Formula & Symmetry & Case & Functional & Result & experiment \\
\hline
CuYS2 & I-42d & - & PBE & density 3.831 g/cm³; mean distance to the nearest neighbour 2.431 Å; lattice constant a 5.562 Å; lattice constant c 12.14 Å; mean distance from the Y site to its 4 nearest neighbours 2.608 Å & - \\
PbZnTe2 & R-3m & - & PBEsol & density 7.931 g/cm³; mean distance to the nearest neighbour 2.952 Å; lattice constant a 4.237 Å; lattice constant c 21.33 Å; mean distance from the Te site to its 3 nearest neighbours 2.872 Å & - \\
rock-salt BaSe & - & +0.75% equibiaxial strain in (001) & PBEsol & density 4.982 g/cm³; mean distance to the nearest neighbour 3.283 Å; shortest distance from Se to its first shell of neighbours 3.283 Å; longest distance from Se to its first shell of neighbours 3.314 Å; strain normal to the (001) plane -0.207 % & unstrained BaSe (B1, Fm-3m): density = 5.02 g/cm³ \\
Ge3As4 & I-43d & -0.8% biaxial strain in the (001) plane & PBEsol & density 5.533 g/cm³; mean distance to the nearest neighbour 2.478 Å; shortest distance from Ge to its first shell of neighbours 2.478 Å; longest distance from Ge to its first shell of neighbours 2.483 Å; strain normal to the (001) plane 2.135 % & - \\